(11-20) NiAs-type CrTe surface [#194], 6.1 Å thin film; DFT-PBEsol; work function 4.34 eV
(111) L12 FePd3 surface, 9.0 Å thin film; DFT (r2SCAN); work function 4.92 eV
(10-10) Fe2P-type Pt2Ge surface, 17.7 Å thin film; DFT-PBEsol (remark: doubtful: it includes the strain energy of another functional's geometry); surface energy 1.59 J/m²
(100) TaNbC2 surface [#12], 6.3 Å thin film; DFT-PBE; work function 4.13 eV
CsRbI2, (11-20) thin film, roughly 11 Å in thickness, a {110} face of the cubic parent, outermost rubidium substituted with sodium; DFT-PBE; mean distance to the nearest neighbour 3.401 Å; height between the outermost atoms 8.116 Å; distance from a replaced site to the nearest atom of the rest of the film 3.193 Å
(010) HfTiGe2 surface [#38], 5.7 Å thin film; DFT (LDA) (remark: doubtful: it includes the strain energy of another functional's geometry); surface energy 1.98 J/m²
LaCo2Ge2 [#139]; MACE-MPA-0 (machine-learned potential); volume 17.2 Å³ per atom
(10-10) hcp Mg surface [#194], 16.5 Å thin film; PBE+D3(BJ) (remark: doubtful: it includes the strain energy of another functional's geometry); surface energy 0.86 J/m² [expt.: Mg (P63/mmc): mean surface energy = 0.79 J/m²]
(11-20) YAlInN3 surface [#156], 6.5 Å thin film; r²SCAN0; calculated band gap 1.58 eV
Sc2GaN3 [#139]; DFT-PBEsol; calculated smallest direct gap 0.375 eV
Hf4Ni4AlSn [#83]; DFT-PBE; energy of formation -0.58 eV per atom
SnSiGe2 [#156], Al_Sn, 1 out of 9; DFT-PBEsol; density of states within about 0.4 eV of the Fermi level 0.108 states/eV per atom